Computed values

CsK2LaI6 in R3 | DD-PBE0+SOC | theoretical bandgap: 5.91 eV
HfAuAl in F-43m | rev-vdW-DF2 | theoretical bandgap: 0.74 eV
Hg4SnGe3S4 in P3m1, lattice fixed to that of Hg4SnPb3S4 | HSE12s | theoretical bandgap: 1.14 eV
KLaSSe in R3m | SCAN0 | theoretical bandgap: 4.12 eV
Sr4Se2BrCl3 in Cm | r2SCAN+SOC | theoretical bandgap: 3.83 eV
KAlSbH in R3m | PBEsol+D4 | theoretical bandgap: 1.70 eV
InSnS3 in P-31m | GW (G0W0@HSE06) | theoretical bandgap: 1.39 eV
LaYO3 (lanthanum yttriate) in P3m1, (0001) biaxial strain, ε∥ = -2.25%, ε⊥ = 0 | sX-LDA | theoretical bandgap: 5.43 eV
LaTe2 in C2/m | DD-RSH-CAM | theoretical bandgap: 0.86 eV
LiIr in P-6m2 | DFT-HSE06 | theoretical bandgap: 0.00 eV
BaCaLa2Au in P4/mmm | DFT-HSE06 | theoretical bandgap: 0.00 eV
ScV3O6 in R3 | DFT-PBEsol | theoretical bandgap: 0.00 eV
Na3PSe4 in Pmn21, on the lattice of Ag3PSe4 | evGW0@r2SCAN | theoretical bandgap: 3.13 eV
LaSc2NS2 in P-3m1 | DFT-HSE06 | theoretical bandgap: 0.00 eV
CuGa3P2Te2 in P-4m2, lattice fixed to that of CuIn3P2Te2 | DFT-HSE06 | theoretical bandgap: 0.43 eV
In5P3Sb2 in R3m | revTPSS | theoretical bandgap: 0.00 eV
BiSb3Si2O10 in P1 | GW (G0W0@PBEsol) | theoretical bandgap: 3.83 eV
Pt5Au in P4/mmm, biaxially strained by -1.2% in the (001) plane | DFT-PBEsol | theoretical bandgap: 0.00 eV
Si3C in P3m1, pressurized to 10 GPa | DFT-HSE06 | theoretical bandgap: 0.00 eV
K2CdGeS4 in I-4, lattice fixed to that of K2CdGeSe4 | rev-vdW-DF2 | theoretical bandgap: 1.78 eV
rock-salt YN in Fm-3m, +2.4% shear strain between [001] and [110] | DFT (LDA) (remark: doubtful: the gap is so narrow that the bands may be crossed or inverted) | theoretical bandgap: 0.03 eV [experiment: unstrained YN (Fm-3m): band gap = 1.5 eV]
HgAs2 in Pna21 | DFT-PBEsol | theoretical bandgap: 0.34 eV
Zr4Zn3In in P4/mmm, lattice fixed to that of Zr4Au3In | DFT (LDA) | theoretical bandgap: 0.00 eV
Ba2La2AgAuSe2Te4 in Amm2 | DFT-HSE06 | theoretical bandgap: 1.45 eV